DFT results

1. 1T-germanium disulfide: HSE06 computed band-gap energy 1.5 eV; vs measured: GeS2 (amorphous): optical gap = 3.15 eV